Relaxed structures from a DFT study of these cases:
- Sn on Ga's site with added H near the interface of amorphous HfO2 on amorphous InGaZnO4
- Sn on Ga's site near the interface of amorphous HfO2 on amorphous InGaZnO4

They can include metastable forms and reference structures, such as a clean host or a free molecule. Learned potentials proposed many of the starting structures, and made any amorphous part.

A periodic cell (Ga19HHf40In20O160SnZn20, charge +2), relaxed in r2SCAN:
261
Lattice="11 0 0 0 11 0 0 0 26.3517" pbc="T T T"
O 7.957 1.071 0.063
O 6.081 8.423 0.129
In 1.724 9.309 0.316
O 4.432 5.744 0.437
O 5.19 0.147 0.541
Ga 0.838 4.345 0.733
O 3.47 8.286 0.683
O 10.337 5.586 0.839
In 9.605 2.133 0.945
Zn 5.219 2.099 1.048
O 0.179 7.96 1.158
O 7.647 9.812 1.525
O 7.171 5.439 1.637
Zn 6.939 7.485 1.62
In 4.848 9.593 1.862
In 9.692 9.556 1.9
O 0.754 10.278 1.945
Zn 7.259 0.64 2.034
In 1.886 1.032 1.961
O 0.718 2.83 2.002
O 1.809 5.377 2.007
O 3.629 2.178 2.229
Ga 8.979 5.524 2.194
In 3.627 6.606 2.184
O 8.753 7.468 2.298
O 6.598 2.456 2.413
Ga 0.656 6.804 2.527
O 9.198 3.683 2.64
O 9.253 0.857 2.651
O 5.323 7.757 2.82
Zn 2.904 3.792 2.923
Zn 6.181 4.28 2.895
O 3.227 10.447 2.948
O 2.02 7.853 3.114
O 5.857 10.893 3.382
O 4.474 4.918 3.465
O 10.425 5.964 3.636
Zn 4.275 0.995 3.733
Ga 1.657 9.611 3.678
In 0.056 3.894 3.789
Zn 8.086 2.504 3.874
O 10.226 9.32 4.008
O 1.234 0.596 4.154
O 7.574 6.008 4.5
In 9.006 7.612 4.494
In 10.14 0.446 4.554
O 1.932 3.973 4.619
In 5.652 7.229 4.811
Ga 6.801 10.402 4.85
O 7.195 8.662 5.035
O 6.728 3.316 5.066
O 3.53 6.766 5.079
O 8.109 0.707 5.245
O 10.125 2.663 5.16
O 3.721 1.925 5.338
In 3.661 4.728 5.543
O 1.816 9.215 5.567
Ga 7.212 4.867 5.892
In 1.955 0.958 6.096
Zn 5.384 2.234 6.111
O 5.875 0.126 6.299
O 5.6 5.662 6.349
Ga 2.869 7.912 6.308
O 9.877 7.562 6.438
Zn 0.096 9.046 6.531
O 10.886 10.994 6.477
O 4.641 8.494 6.744
Ga 10.498 3.084 6.911
Ga 7.622 0.987 7.09
O 10.963 4.813 7.287
O 8.257 4.957 7.412
Ga 4.757 10.196 7.434
O 3.357 4.327 7.564
Ga 9.682 6.153 7.555
O 3.033 10.873 7.564
O 0.947 2.112 7.652
O 6.375 2.258 7.739
O 9.083 2.217 7.752
Zn 5.514 7.006 7.759
O 2.046 7.207 7.831
Zn 1.684 5.221 7.968
O 8.339 10.627 8.109
In 10.274 0.468 8.429
O 0.44 9.563 8.647
O 7.093 7.391 8.771
In 7.691 3.474 8.912
O 5.581 10.469 9.031
Ga 2.194 10.138 9.061
Zn 1.951 2.337 9.274
Ga 4.186 4.499 9.305
O 4.468 6.426 9.292
O 10.109 6.688 9.291
In 7.348 9.315 9.382
Zn 5.381 1.371 9.572
Ga 2.744 7.189 9.636
O 3.885 2.67 9.682
O 3.459 8.957 9.668
Ga 10.713 8.382 9.894
O 6.064 4.493 10.028
O 2.32 5.297 9.952
O 2.046 0.504 10.222
O 7.091 1.922 10.295
O 10.091 1.048 10.371
O 8.853 3.998 10.627
In 6.272 6.622 10.588
O 9.166 9.137 10.57
Ga 9.546 5.703 10.768
O 1.262 7.881 10.778
Ga 4.516 9.781 11.039
O 1.369 2.835 11.086
O 6.161 8.867 11.221
In 8.335 0.662 11.329
O 4.853 0.551 11.427
Zn 0.622 0.616 11.536
Ga 1.767 4.571 11.641
O 8.18 6.556 11.625
In 3.332 1.911 11.743
Zn 6.896 3.411 11.676
O 10.935 5.162 11.846
O 3.526 4.005 12.22
O 4.91 6.729 12.161
In 9.946 3.249 12.397
O 3.371 9.284 12.493
O 0.21 9.956 12.526
In 8.804 8.466 12.596
O 7.978 2.161 12.844
Sn 1.487 8.45 12.781
O 2.05 6.316 12.894
Ga 4.647 5.178 12.999
O 8.162 10.493 12.987
O 10.734 1.502 13.085
Zn 5.7 8.165 13.236
O 6.348 4.447 13.258
O 10.645 7.521 13.274
O 2.551 1.014 13.447
H 2.589 6.022 13.645
O 1.036 3.881 13.708
Zn 7.751 5.881 13.767
O 9.322 4.658 13.932
Zn 10.103 10.806 13.908
O 7.444 7.741 13.951
Hf 0.182 5.739 14.08
Zn 3.345 10.283 14.211
Hf 7.203 1.093 14.499
Hf 1.232 2.053 14.539
O 5.329 2.112 14.715
O 2.056 8.654 14.782
O 4.426 5.503 14.85
O 4.826 8.539 14.94
O 8.695 0.044 15.385
Hf 5.874 3.98 15.377
O 0.502 0.181 15.487
O 1.738 6.021 15.535
O 10.435 2.53 15.608
O 7.683 2.724 15.614
Hf 3.492 7.206 15.72
O 5.996 10.91 15.723
O 7.305 5.327 15.907
O 10.207 5.95 15.86
O 2.53 2.481 16.01
Hf 9.244 4.131 16.043
O 3.282 10.733 16.105
Hf 4.506 1.318 16.515
Hf 9.854 0.933 16.67
Hf 5.927 9.11 16.686
Hf 1.384 9.756 16.761
O 4.891 3.485 16.994
O 7.572 8.098 17.023
O 10.807 8.236 17.086
Hf 0.657 6.361 17.288
O 4.771 7.487 17.309
O 2.328 7.897 17.291
O 0.217 4.182 17.373
Hf 2.102 3.374 17.752
O 8.739 4.639 17.901
Hf 7.318 6.046 17.891
O 10.711 10.604 17.898
O 5.893 1.286 18.044
Hf 9.193 8.803 18.197
O 9.438 2.001 18.3
O 3.511 2.012 18.413
O 2.289 5.291 18.445
O 2.352 10.277 18.416
O 8.184 10.547 18.461
O 5.326 9.682 18.58
O 6.087 4.986 18.891
O 1.071 2.212 18.975
Hf 3.546 8.464 18.988
Hf 5.376 3.088 19.084
Hf 10.239 3.742 19.224
O 10.812 6.043 19.233
O 8.407 7.166 19.191
Hf 9.806 0.451 19.732
Hf 6.414 0.18 19.759
Hf 2.682 0.755 19.831
O 1.62 7.963 19.766
O 10.022 9.146 20.017
O 6.986 2.436 20.147
O 3.941 6.899 20.213
Hf 1.666 5.976 20.316
O 8.844 4.658 20.405
O 4.721 1.197 20.471
O 3.296 9.841 20.64
O 0.687 0.181 20.689
O 4.409 3.83 20.742
O 9.87 2.24 20.778
O 0.657 4.173 20.768
O 8.201 0.136 20.938
Hf 9.42 6.519 20.901
Hf 0.769 9.164 21.174
O 2.447 2.013 21.48
O 6.09 9.824 21.464
Hf 7.724 3.526 21.676
Hf 4.593 5.656 21.745
O 0.226 7.047 21.748
O 8.114 7.757 21.847
Hf 0.556 2.382 21.886
O 6.575 5.226 22.052
O 2.516 5.842 22.139
Hf 4.288 2.33 22.351
Hf 4.272 9.35 22.388
Hf 8.008 9.702 22.386
O 2.177 8.703 22.643
O 10.174 9.531 22.623
O 8.969 5.476 22.777
O 4.15 0.275 22.928
O 6.31 2.466 22.886
O 5.074 7.403 22.927
O 8.877 2.82 23.229
O 4.2 4.247 23.246
O 0.658 0.853 23.481
Hf 7.294 6.679 23.466
Hf 1.561 6.978 23.498
O 0.53 3.447 23.575
O 8.563 0.074 24.013
O 7.238 8.727 24.071
Hf 9.739 4.401 24.347
O 3.328 2.131 24.378
Hf 10.468 10.44 24.42
Hf 7.458 1.954 24.533
O 6.174 0.338 24.634
O 0.114 6.034 24.599
O 4.058 9.307 24.564
O 2.998 6.367 24.737
O 5.906 5.88 24.807
O 0.65 8.644 24.935
Hf 4.181 0.292 24.993
Hf 1.252 2.058 25.034
O 8.529 6.364 25.14
Hf 3.982 4.357 25.228
Hf 4.63 7.443 25.336
O 8.213 3.641 25.511
O 5.541 3.147 25.815
Hf 7.322 10.007 25.784
O 10.738 3.306 25.932
Hf 10.155 7.276 25.86
O 9.317 9.245 25.895
O 10.863 0.774 25.972
O 2.256 3.715 26.063
O 2.416 0.369 26.19
Zn 6.811 4.806 26.199

A periodic cell (Ga19HHf40In20O160SnZn20, charge +2), relaxed in r2SCAN:
261
Lattice="11 0 0 0 11 0 0 0 26.3517" pbc="T T T"
O 7.948 1.06 0.064
O 6.077 8.424 0.116
In 1.724 9.307 0.309
O 4.445 5.731 0.43
O 5.19 0.146 0.537
Ga 0.848 4.341 0.73
O 3.47 8.284 0.671
In 9.596 2.134 0.928
O 10.354 5.589 0.85
Zn 5.217 2.092 1.03
O 0.179 7.965 1.157
O 7.652 9.798 1.523
O 7.184 5.442 1.613
Zn 6.95 7.487 1.593
In 4.849 9.587 1.849
In 9.696 9.553 1.895
Zn 7.255 0.629 2.023
In 1.892 1.033 1.952
O 0.73 2.832 2.006
O 1.819 5.372 2.007
O 0.758 10.278 1.95
O 3.636 2.177 2.227
Ga 8.984 5.519 2.193
In 3.628 6.605 2.159
O 8.757 7.46 2.296
O 6.59 2.451 2.407
Ga 0.659 6.8 2.518
O 9.202 3.683 2.633
O 9.243 0.872 2.653
Zn 6.169 4.28 2.826
O 5.331 7.747 2.795
Zn 2.905 3.792 2.916
O 3.236 10.45 2.943
O 2.027 7.85 3.1
O 5.866 10.883 3.379
O 4.489 4.912 3.457
O 10.436 5.962 3.639
Zn 4.291 0.998 3.725
Ga 1.673 9.61 3.663
Zn 8.082 2.498 3.849
In 0.06 3.89 3.785
O 10.213 9.322 4.014
O 1.238 0.597 4.156
In 10.143 0.449 4.549
O 7.593 5.974 4.483
In 9.003 7.602 4.482
O 1.937 3.96 4.622
In 5.664 7.181 4.767
Ga 6.808 10.378 4.845
O 7.184 8.633 5.032
O 6.758 3.262 5.096
O 3.547 6.748 5.055
O 10.13 2.661 5.16
O 8.121 0.669 5.256
O 3.733 1.93 5.335
In 3.672 4.711 5.535
O 1.815 9.194 5.543
Ga 7.227 4.832 5.878
In 1.953 0.998 6.088
Zn 5.39 2.223 6.126
O 5.875 0.116 6.287
O 5.619 5.642 6.326
Ga 2.882 7.9 6.272
O 9.872 7.56 6.426
Zn 0.087 9.045 6.471
O 10.893 10.989 6.482
O 4.635 8.481 6.752
Ga 10.489 3.089 6.91
Ga 7.618 0.98 7.085
O 10.959 4.816 7.295
O 8.249 4.942 7.414
Ga 4.742 10.195 7.401
Ga 9.664 6.146 7.534
O 3.011 10.853 7.536
O 0.947 2.131 7.648
O 3.368 4.321 7.559
O 9.076 2.214 7.749
Zn 5.614 7.012 7.708
O 6.367 2.231 7.766
O 2.058 7.187 7.791
Zn 1.689 5.195 7.959
O 8.314 10.629 8.133
In 10.26 0.47 8.419
O 0.433 9.557 8.671
O 7.12 7.419 8.795
In 7.694 3.45 8.94
Ga 2.179 10.178 9.047
O 5.493 10.447 9.035
O 4.541 6.417 9.22
Zn 1.911 2.394 9.296
Ga 4.226 4.488 9.29
O 10.043 6.701 9.268
In 7.285 9.354 9.421
Ga 2.845 7.154 9.524
Zn 5.373 1.362 9.588
O 3.876 2.681 9.684
Ga 10.574 8.415 9.823
O 3.318 8.936 9.775
O 6.088 4.487 10.024
O 2.367 5.346 9.954
O 2.037 0.55 10.2
O 7.082 1.917 10.331
O 10.123 1.028 10.363
O 8.912 3.968 10.631
In 6.273 6.615 10.6
O 9.109 9.171 10.601
Ga 9.506 5.693 10.753
O 1.082 7.707 10.774
O 1.349 2.931 11.087
H 0.778 6.81 11.07
Ga 4.474 9.785 11.079
O 6.124 8.89 11.229
O 4.816 0.559 11.419
In 8.38 0.698 11.363
Zn 0.643 0.569 11.542
O 8.172 6.563 11.624
In 3.322 1.95 11.742
Zn 6.85 3.401 11.739
Ga 1.833 4.651 11.717
O 0.006 5.342 11.763
O 4.891 6.762 12.138
O 3.555 4.022 12.227
In 10.052 3.284 12.386
O 3.344 9.309 12.53
O 0.278 9.909 12.514
In 8.818 8.46 12.644
O 7.989 2.181 12.864
Sn 1.529 8.393 12.894
O 2.105 6.398 12.986
O 8.211 10.499 13.006
O 10.749 1.479 13.062
Ga 4.498 5.297 13.086
O 6.276 4.505 13.249
Zn 5.693 8.164 13.245
O 2.569 1.023 13.439
O 10.627 7.549 13.361
O 1.017 3.87 13.626
Zn 7.763 5.862 13.741
O 9.385 4.69 13.887
Zn 10.15 10.781 13.908
O 7.427 7.726 13.952
Hf 0.317 5.771 14.095
Zn 3.382 10.296 14.244
Hf 7.239 1.091 14.513
Hf 1.252 2.047 14.533
O 5.366 2.107 14.703
O 4.477 5.51 14.935
O 4.791 8.551 14.923
O 2.027 8.676 14.871
Hf 5.908 3.983 15.348
O 8.726 0.035 15.405
O 0.524 0.2 15.479
O 10.47 2.562 15.586
O 7.73 2.719 15.616
O 1.762 5.94 15.641
Hf 3.447 7.176 15.695
O 6.008 10.905 15.72
O 7.347 5.325 15.886
O 10.249 5.971 15.851
O 2.541 2.519 15.983
Hf 9.277 4.171 16.014
O 3.288 10.762 16.122
Hf 4.533 1.332 16.507
Hf 9.874 0.974 16.656
Hf 5.896 9.1 16.675
Hf 1.375 9.751 16.768
O 4.931 3.473 16.977
O 7.548 8.098 17.023
O 10.794 8.247 17.102
Hf 0.648 6.375 17.323
O 4.737 7.49 17.29
O 2.31 7.885 17.306
O 0.211 4.186 17.386
Hf 2.098 3.39 17.739
O 8.753 4.645 17.886
Hf 7.326 6.042 17.876
O 10.688 10.62 17.886
O 5.895 1.279 18.047
Hf 9.17 8.813 18.192
O 9.427 2 18.303
O 3.511 2.026 18.398
O 2.338 10.271 18.421
O 2.292 5.277 18.489
O 8.153 10.539 18.496
O 5.308 9.678 18.578
O 6.094 4.987 18.88
O 1.073 2.215 18.963
Hf 3.542 8.454 18.98
Hf 5.378 3.09 19.07
Hf 10.229 3.739 19.222
O 8.411 7.164 19.181
O 10.804 6.028 19.256
Hf 9.789 0.448 19.729
Hf 6.407 0.17 19.758
Hf 2.674 0.765 19.815
O 1.618 7.941 19.773
O 10.024 9.15 20.009
O 6.979 2.43 20.144
O 3.971 6.925 20.232
Hf 1.653 5.956 20.336
O 8.83 4.658 20.402
O 4.708 1.196 20.463
O 3.265 9.843 20.643
O 0.674 0.192 20.689
O 4.415 3.833 20.737
O 9.855 2.238 20.778
O 0.64 4.161 20.785
Hf 9.416 6.515 20.899
O 8.193 0.142 20.954
Hf 0.777 9.167 21.161
O 2.441 2.014 21.474
O 6.083 9.814 21.461
Hf 7.721 3.513 21.667
Hf 4.601 5.655 21.74
O 0.22 7.045 21.758
O 8.107 7.754 21.84
Hf 0.546 2.363 21.88
O 6.58 5.222 22.052
O 2.523 5.841 22.145
Hf 4.284 2.326 22.337
Hf 4.262 9.346 22.375
Hf 8.007 9.698 22.382
O 2.169 8.701 22.647
O 10.171 9.529 22.62
O 8.976 5.478 22.781
O 4.147 0.271 22.92
O 6.306 2.458 22.884
O 5.071 7.401 22.945
O 8.869 2.816 23.228
O 4.2 4.241 23.24
O 0.663 0.841 23.483
Hf 7.301 6.673 23.462
Hf 1.558 6.977 23.498
O 0.525 3.431 23.574
O 8.563 0.069 24.018
O 7.249 8.718 24.071
Hf 9.746 4.389 24.339
O 3.328 2.126 24.375
Hf 10.469 10.432 24.414
Hf 7.449 1.95 24.53
O 6.173 0.327 24.626
O 0.115 6.024 24.602
O 4.051 9.304 24.556
O 2.995 6.361 24.742
O 5.91 5.869 24.796
O 0.649 8.636 24.934
Hf 4.181 0.285 24.982
Hf 1.255 2.053 25.031
O 8.528 6.353 25.149
Hf 3.989 4.349 25.219
Hf 4.633 7.439 25.311
O 8.233 3.62 25.525
O 5.556 3.136 25.799
Hf 7.327 10.001 25.775
O 10.748 3.307 25.935
Hf 10.157 7.267 25.86
O 9.32 9.239 25.896
O 10.86 0.772 25.973
O 2.266 3.706 26.064
O 2.417 0.363 26.189
Zn 6.831 4.806 26.174

A periodic cell (Ga19HHf40In20O160SnZn20), relaxed in r2SCAN:
261
Lattice="11 0 0 0 11 0 0 0 26.3517" pbc="T T T"
O 7.916 1.042 0.044
O 6.078 8.395 0.074
In 1.755 9.321 0.211
O 4.387 5.711 0.437
O 5.224 0.076 0.452
Ga 0.861 4.345 0.713
O 3.454 8.265 0.671
O 10.368 5.582 0.843
In 9.569 2.137 0.908
Zn 5.265 2.011 1.003
O 0.24 7.95 1.107
O 7.639 9.755 1.517
Zn 7.005 7.492 1.557
O 7.196 5.414 1.677
In 4.864 9.554 1.802
In 9.717 9.565 1.834
O 0.773 10.278 1.824
In 1.899 1.028 1.908
Zn 7.302 0.579 2.049
O 0.769 2.833 1.972
O 1.848 5.37 1.967
O 3.681 2.124 2.179
Ga 9.009 5.484 2.203
In 3.653 6.588 2.218
O 6.674 2.397 2.345
O 8.81 7.435 2.266
Ga 0.668 6.77 2.469
O 9.31 0.784 2.593
O 9.236 3.633 2.631
Zn 2.945 3.759 2.816
O 5.39 7.727 2.751
O 3.224 10.422 2.819
Zn 6.229 4.177 2.878
O 2.003 7.812 3.133
O 5.852 10.842 3.339
O 4.532 4.821 3.403
O 10.472 5.905 3.609
Ga 1.636 9.602 3.555
Zn 4.245 0.916 3.707
In 0.109 3.825 3.791
Zn 8.162 2.422 3.87
O 10.364 9.246 3.894
O 1.247 0.578 4.073
O 2.012 3.957 4.518
O 7.704 5.921 4.518
In 9.136 7.569 4.475
In 10.203 0.329 4.554
In 5.825 7.123 4.701
Ga 6.843 10.332 4.768
O 3.704 6.742 4.862
O 7.308 8.609 4.932
O 6.756 3.208 5.038
O 8.163 0.642 5.138
O 10.163 2.551 5.118
O 3.732 1.711 5.375
O 2.086 9.38 5.424
In 3.7 4.712 5.466
Ga 7.279 4.742 5.884
Ga 3.012 7.916 6.047
In 2.035 0.572 6.076
Zn 5.415 2.115 6.089
O 5.947 0.057 6.219
O 5.654 5.551 6.254
O 9.938 7.444 6.421
O 10.98 10.696 6.432
O 4.755 8.428 6.62
Zn 0.422 8.738 6.653
Ga 10.603 2.92 6.876
Ga 7.716 0.883 7.01
O 0.12 4.649 7.138
O 1.838 7.28 7.294
O 8.354 4.754 7.378
Ga 9.796 5.937 7.419
Ga 4.892 10.093 7.395
O 3.334 4.292 7.463
O 0.984 1.844 7.574
Zn 5.598 6.943 7.619
O 6.466 2.126 7.728
O 9.169 2.06 7.712
O 3.184 10.729 7.715
O 8.486 10.424 7.808
Zn 1.769 5.43 7.91
In 10.354 0.24 8.391
O 7.194 7.185 8.623
O 0.678 9.438 8.685
O 5.849 10.334 8.899
In 7.811 3.281 8.969
Zn 2.087 2.223 9.054
Ga 4.246 4.427 9.146
O 4.504 6.349 9.058
In 7.595 9.127 9.116
O 10.368 6.353 9.154
Ga 2.409 9.979 9.25
Zn 5.482 1.238 9.438
O 3.939 2.595 9.551
Ga 10.978 8.065 9.717
O 6.115 4.411 9.922
O 2.438 5.218 9.897
O 3.653 8.857 10.008
O 9.351 8.671 10.248
O 1.976 0.411 10.269
O 9.8 0.793 10.284
Ga 3.181 7.006 10.279
O 7.06 1.88 10.433
In 6.327 6.519 10.465
O 9.093 3.796 10.589
Ga 9.652 5.524 10.648
O 1.415 7.627 10.786
O 1.328 2.727 10.855
O 6.566 8.748 11.026
O 4.801 0.466 11.133
Ga 4.9 9.657 11.242
Zn 0.394 0.899 11.307
Ga 1.721 4.399 11.464
O 8.217 6.291 11.519
In 8.12 0.522 11.632
In 3.309 1.79 11.557
O 4.504 6.646 11.638
Zn 6.718 3.316 11.733
O 0.078 5.238 11.84
O 3.424 3.936 12.162
In 8.566 8.357 12.241
H 10.796 6.946 12.287
O 9.486 10.165 12.49
In 9.818 3.251 12.584
Sn 1.5 8.737 12.728
Ga 4.425 5.296 12.848
O 4.179 9.26 12.929
O 7.987 2.198 12.983
O 10.902 1.556 13.106
O 6.158 4.553 13.105
O 10.567 7.471 13.082
O 6.778 10.772 13.216
O 2.78 1.084 13.432
O 2.142 6.839 13.48
O 1.162 3.907 13.665
Zn 7.757 5.852 13.66
O 7.352 7.712 13.733
Zn 5.934 8.957 13.854
O 9.469 4.744 13.975
Zn 10.246 10.812 14.026
Hf 0.472 5.732 14.178
Zn 3.462 10.427 14.293
Hf 1.46 2.113 14.522
Hf 7.163 1.067 14.697
O 4.348 5.68 14.68
O 1.949 8.935 14.929
O 5.524 2.386 15.145
O 8.765 0.02 15.348
Hf 3.169 7.324 15.344
O 0.515 0.295 15.449
Hf 5.684 4.366 15.413
O 4.87 8.456 15.502
O 7.383 5.296 15.605
O 8.38 2.545 15.751
O 1.802 5.778 15.844
O 2.83 2.732 15.92
O 10.349 6.106 15.86
O 5.918 10.968 15.929
O 0.071 2.787 15.959
Hf 9.204 4.393 16.147
O 3.161 10.951 16.139
Hf 9.838 1.251 16.543
Hf 4.457 1.378 16.638
Hf 1.297 9.819 16.747
O 7.572 7.919 16.951
Hf 6.024 9.209 17.085
O 2.47 7.92 17.234
O 10.837 8.319 17.16
O 5.419 4.44 17.356
Hf 0.673 6.488 17.447
Hf 1.734 3.39 17.549
O 10.895 4.416 17.645
O 10.314 10.672 17.776
O 8.335 4.725 17.932
O 5.867 1.625 18.097
O 5.174 7.588 18.069
Hf 9.044 8.766 18.149
Hf 6.795 6.197 18.174
O 9.265 2.007 18.33
O 3.453 2.364 18.345
O 7.576 10.184 18.349
O 2.129 10.332 18.444
O 2.123 5.191 18.584
O 4.918 10.134 18.613
O 0.973 2.027 18.743
Hf 3.525 8.596 19.07
Hf 5.245 3.348 19.197
Hf 9.819 3.797 19.277
O 10.605 6.235 19.314
O 8.155 7.25 19.284
Hf 9.831 0.469 19.669
O 5.836 5.39 19.733
O 1.669 7.833 19.747
Hf 6.297 0.36 19.753
Hf 2.577 0.897 19.759
O 10.015 9.181 19.928
O 6.84 2.6 20.234
O 4.569 1.343 20.438
Hf 1.385 5.827 20.388
O 8.616 4.793 20.49
O 0.584 0.264 20.698
O 0.383 4.12 20.734
O 4.262 7.682 20.717
O 2.983 9.995 20.68
O 8.156 0.138 20.752
O 9.721 2.244 20.777
O 4.161 3.905 20.812
Hf 9.275 6.65 20.943
Hf 0.812 9.187 21.087
O 2.288 2.098 21.423
O 6.018 9.996 21.478
Hf 4.678 5.788 21.601
Hf 7.577 3.621 21.802
O 0.151 7.079 21.773
Hf 0.393 2.326 21.907
O 7.978 7.847 21.885
O 2.551 5.974 21.997
Hf 4.151 2.397 22.345
O 6.513 5.265 22.292
Hf 4.202 9.272 22.292
Hf 7.93 9.811 22.345
O 10.126 9.603 22.545
O 2.101 8.72 22.637
O 8.933 5.572 22.843
O 4.037 0.274 22.861
O 6.194 2.485 22.913
O 5.111 7.428 23.123
O 4.165 4.337 23.226
O 8.775 2.889 23.276
O 0.619 0.864 23.46
Hf 1.536 6.991 23.466
O 0.448 3.459 23.554
Hf 7.253 6.759 23.579
O 8.538 0.152 23.959
O 7.288 8.81 24.082
O 3.292 2.17 24.324
Hf 9.701 4.436 24.383
Hf 10.409 10.449 24.367
O 3.978 9.298 24.53
O 6.144 0.332 24.558
Hf 7.355 1.995 24.576
O 0.089 6.047 24.591
O 2.946 6.354 24.715
Hf 4.149 0.277 24.881
O 5.904 5.854 24.893
O 0.616 8.647 24.879
Hf 1.223 2.071 25.018
Hf 3.998 4.349 25.19
O 8.5 6.38 25.236
Hf 4.58 7.42 25.322
O 8.23 3.625 25.61
O 5.57 3.078 25.757
Hf 7.27 10.028 25.773
O 10.823 0.794 25.927
O 10.739 3.319 25.927
Hf 10.161 7.297 25.864
O 9.311 9.273 25.888
O 2.255 3.706 26.021
O 2.402 0.403 26.11
Zn 6.809 4.798 26.249
